Computed values

compound & case & theory & remark & result \\
\hline
a-Si$_3$N$_4$ with mixed NH$_2$/NH termination (restructured, HCl uptake of 3.4 molecules nm⁻²) & 1.16 nm² cell & r²SCAN+rVV10 & a rebuilt layer, which a real surface needn't reach; from a provisional projection; one patch of a glass that a learned potential made & initial mean ICOHP of intact N–Si backbonds, surface N later bonded to 1 added H -7.82 eV; post-modification mean ICOHP of surviving back bonds to Si at surface N bonded to 1 added H -8.36 eV \\
bare buckled-dimer Si(100), p(2×2) cell, following hydrogen adsorption to 13.5 × 10¹⁴ cm⁻² & 1.18 nm² cell & r²SCAN+rVV10 & a rebuilt layer, which a real surface needn't reach; from a provisional projection & pre-modification mean ICOHP of intact back bonds to Si for lifted surface Si coordinated by 3 added H -5.84 eV; post-modification mean ICOHP of intact back-bonds to Si, for lifted surface Si bonded to 3 added H -5.49 eV \\
siloxane-bridged α-quartz SiO$_2$(0001) with 3.5 HBr/nm² adsorbed on the bare surface & 1.44 nm² cell & r²SCAN+rVV10 & a rebuilt layer, which a real surface needn't reach; from a provisional projection & mean O–Si back-bond ICOHP on the unmodified surface (bonds that stay intact, surface O later lifted and bonded to 1 added H) -9.14 eV; average ICOHP of the intact O–Si back bonds after modification for a lifted surface O atom bonded to 1 added H -9.04 eV \\
initially bare CoSi2(111), ending in a Si-Co-Si trilayer, after adsorbing 16.4 F per nm² & 1.10 nm² cell & r²SCAN+rVV10 & a rebuilt layer, which a real surface needn't reach; from a provisional projection; r2SCAN+rVV10's magnetism here may be an artefact & initial mean ICOHP of intact Co–Si backbonds, surface Co later bonded to 2 added F -1.95 eV; post-modification mean ICOHP of surviving back bonds to Si at surface Co bonded to 2 added F -2.34 eV \\
initially bare NiSi(010) surface (Pnma, shortest axis b) at an adsorbed H coverage of 28.3 nm⁻² & 1.13 nm² cell & r²SCAN+rVV10 & a rebuilt layer, which a real surface needn't reach; from a provisional projection; the starting surface has a lower form & initial mean ICOHP of intact Ni–Si backbonds, surface Ni later bonded to 1 added H -1.94 eV; post-modification mean ICOHP of surviving back bonds to Si at surface Ni bonded to 1 added H -2.03 eV \\
a rearranged form of bare C54-TiSi2(001), after adsorbing 11.5 Cl per nm² & 1.57 nm² cell & r²SCAN+rVV10 & a rebuilt layer, which a real surface needn't reach; from a provisional projection & initial mean ICOHP of intact Ti–Si backbonds, surface Ti later bonded to 1 added Cl -1.76 eV; post-modification mean ICOHP of surviving back bonds to Si at surface Ti bonded to 1 added Cl -1.62 eV \\